First-principles data

Within DFT (r2SCAN), Cs2GaH3P4O14 (P21/c) is found to have an elastic constant (C44) of 20.7 GPa, an elastic constant (C55) of 21.0 GPa, an elastic constant (C66) of 12.9 GPa, an elastic constant (C15) of -0.8 GPa, an elastic constant (C25) of 8.4 GPa and an elastic constant (C35) of 5.4 GPa.
Within r2SCAN+U, rruffite (Ca₂Cu(AsO₄)₂·2H₂O) is found to have a nearest neighbours (H–O) of 0.98 Å, a nearest neighbours (As–O) of 1.67 Å, a nearest neighbours (Cu–O) of 1.94 Å and a nearest neighbours (Ca–O) of 2.38 Å.
Within DFT (r2SCAN), Co1 Fe1 Sc1 Zr1 (F4̄3m) is found to have a permittivity at 633 nm (ε1) of 0.23 and a permittivity at 633 nm (ε2) of 23.
Au1 Ga1 P1 Sr2 (P2₁/m) was studied in hybrid DFT (HSE06), where its calculated band gap with spin-orbit coupling equals 0.00 eV.
Within DFT (r2SCAN), As4 Rh4 Sc3 (Immm) is found to have an elastic constant (C44) of 65.9 GPa, an elastic constant (C55) of 51.1 GPa and an elastic constant (C66) of 74.5 GPa.
Within r2SCAN+U+rVV10, Br9 Li1 Mn2 Tl3 (P3̄m1) is found to have a band centre from the Fermi level (filled shells, Br 4p) of -2.02 eV.
Cd1 Cu2 Nd2 (P4/mbm) was studied in DFT (r2SCAN), where its states at the Fermi level per eV per atom of its element (Nd 5d) equals 1.43, its states at the Fermi level per eV per atom of its element (Cu 3d) equals 0.086 and its states at the Fermi level per eV per atom of its element (Cd 4d) equals 0.013.
Within hybrid DFT (HSE06), Li1 Pa3 Rb3 S8 (R3̄m) is found to have a calculated band gap of 1.78 eV.
Within DFT (r2SCAN), Ca3 Cu4 Sn4 (C2/m) is found to have a plasma frequency of 4.25 eV, a rms Fermi velocity of 5.92 ×10⁵ m/s, a resistivity times mean free path of 17.0 ×10⁻¹⁶ Ω m², a lowest plasma frequency of 3.18 eV, a highest plasma frequency of 5.08 eV and a resistivity times mean free path along best axis of 11.9 ×10⁻¹⁶ Ω m².
Within DFT (r2SCAN), Ag3 Ba1 Mg2 (Cmcm) is found to have an absorption of a small sphere in water (400 to 700 nm) of 29 μm²/μm³ and an absorption of a small sphere in water (700 to 1350 nm) of 3.7 μm²/μm³.
Within DFT (r2SCAN), SrTiH5 (Pnma) is found to have a bulk over shear modulus of 1.60, a longitudinal sound speed of 5.31 km/s, a transverse sound speed of 3.10 km/s, a mean sound speed of 3.44 km/s, a Debye temperature of 465 K and a minimum lattice thermal conductivity of 1.3 W/(m K).
Within DFT (r2SCAN), Co1 H3 Mg1 (Pm3̄m) is found to have a mean Bader basin volume (Mg) of 5.5 Å³, a mean Bader basin volume (Co) of 12.4 Å³ and a mean Bader basin volume (H) of 6.0 Å³.
Within r2SCAN+rVV10, C₂₅H₃₅NO₄ (P1) is found to have a bulk modulus of 10 GPa.
Ga1 Mn8 Ta3 (P3m1) was studied in DFT (r2SCAN), where its electrons per atom (filled shells, Ga 4p) equals 2.7 and its band centre from the Fermi level (filled shells, Ga 4p) equals -3.67 eV.
Within r2SCAN+U, Tl3SrNi2F9 (P-3m1) is found to have a formation energy of -2.53 eV per atom.
Ba3 Bi3 In1 (Pnma) was studied in r2SCAN+rVV10, where its volume equals 40.7 Å³ per atom.